At the DFT (PBEsol) level, a sheet of SnTe (remark: without LO-TO splitting) shows a maximum zone-center phonon frequency (no LO-TO splitting) of 160 cm⁻¹. According to DFT (PBEsol), Nb3V3GaGe in R3 has a calculated density of 7.964 g cm⁻³, an average nearest-neighbor distance of 2.500 angstrom, a cell parameter a of 6.968 angstrom, a c of 8.538 angstrom and a Nb-site bond length averaged over the 14 nearest neighbours of 2.867 angstrom. According to DFT (PBE), Hf2 O8 Ta1 V1 in P2/m has a net magnetic moment μ of 0.16 μB/atom. At the HSE06@PBE level, C1 O2 in P6<sub>2</sub>22 shows a calculated band gap E<sub>g</sub> of 8.67 eV.